Calculations on KNaLi₂Se₂ (space group P4mm, tetragonal) with PBE0@PBE yield a calculated lowest direct bandgap of 3.725 eV. In experiments on GaSb (zincblende, F-43m), the bulk modulus is 57 GPa. With PET-OMat-S (machine-learned potential), we obtain for GaSb (space group I-4m2, tetragonal) a K0 of 50 GPa.